Simulation summary

substitutional defect I_Se in an unsupported 2H-WSe$_2$ sheet one monolayer thick was studied in r²SCAN+rVV10 (remark: such values missed their lab check), where its transition level above valence band (+1/0) equals 1.09 eV, its transition level below conduction band (+1/0) equals 0.62 eV, its transition level relative to the vacuum level (+1/0) equals -4.26 eV, its transition level above valence band (0/-1) equals 1.87 eV, its transition level below conduction band (0/-1) equals -0.17 eV and its transition level relative to the vacuum level (0/-1) equals -3.47 eV.
the gas-phase reaction GaBr3(AsH3) → GaBr3 + AsH3 was studied in PBE0-D3(BJ) (remark: this method missed its lab check), where its bond dissociation enthalpy at 298 K equals 52.6 kJ/mol and its reaction entropy at 298 K and 1 bar equals 139 J/(mol K).
Within transition-state theory on ωB97M-V//r²SCAN+rVV10, the reaction Si-H* + AcOH → Si-OAc* + H2 (AcOH = acetic acid) on Si(100) (2×1) reconstructed surface with every dimer atom capped by one H (1.18 nm² surface unit cell, gas-phase pressure of 10 Pa) (remark: not checked against measurements) is found to have a log10 of the rate constant of desorption of the gaseous product in s⁻¹ (250 °C) of 12.6.
Sr$_5$Ti$_4$O$_{13}$ in the Ruddlesden-Popper structure ((001) film at +2% biaxial strain, space group Cmc21, the ideal Ruddlesden-Popper cell's axes a ≤ b, single domain at 0 K and fixed strain) was studied in DFT (LDA) (remark: the same calculation in r2SCAN+rVV10 missed its lab check; the cell is polar, so this may be a frozen ferroelectric's response), where its permittivity between fields of ±1 MV/cm (normal to the film) equals 33.6, its polarization induced by 1 MV/cm (normal to the film) equals 2.89 μC/cm² and its energy density stored at 1 MV/cm (normal to the film) equals 1.44 J/cm³.
the gas-phase dissociative electron attachment e⁻ + Ir(hfac)(cod) → Ir(cod)⁻ + hfac (cod: 1,5-cyclooctadiene, hfac: hexafluoroacetylacetonato) was studied in PBE0-D3(BJ)//ωB97X-D3(BJ) (remark: not checked against measurements), where its thermochemical threshold energy at 0 K equals 4.96 eV.
Within PBE0-D3(BJ)/SMD//B3LYP-D4, Si-H bond breaking by aqueous H$_2$F$_3$⁻ etchant on silicon (Si(SiH$_3$)$_3$-H cluster model) (3 added explicit waters, c(etchant) = 1 mol/L, along the associative path) (remark: this method missed its lab check) is found to have a Gibbs energy of the reactant complex relative to the separated reactants (25 °C) of 33.1 kJ/mol, a Gibbs energy of the first transition state relative to the separated reactants (Si-F forms and 3 H transfers, 25 °C) of 81.5 kJ/mol, a Gibbs energy of the intermediate relative to the separated reactants (adduct, 25 °C) of 71.9 kJ/mol, a Gibbs energy of the second transition state relative to the separated reactants (Si-H breaks and H transfer, 25 °C) of 81.4 kJ/mol and a Gibbs energy of the product complex relative to the separated reactants (25 °C) of -2.8 kJ/mol.
B on Zn's site in wurtzite ZnO in P63mc (charge +1, no free-carrier scattering, 1e20 defects/cm³) was studied in r²SCAN + T-matrix and Boltzmann transport (remark: this method missed its lab check on dopants that give free carriers; the defect's scattering is probably a little low), where its mean phonon-defect scattering rate (1.5 THz) equals 2.9 ns⁻¹, its mean phonon-defect scattering rate (2 THz) equals 7.2 ns⁻¹, its mean phonon-defect scattering rate (3 THz) equals 41 ns⁻¹ and its mean phonon-defect scattering rate (4 THz) equals 60 ns⁻¹.
Within r²SCAN+rVV10, Ru5/Ru(0001) (putative global minimum, unreacted with the surface) (remark: this method missed its lab check; a larger cell may hold a lower, longer shape) is found to have an energy to detach one atom as an isolated adatom of 0.95 eV.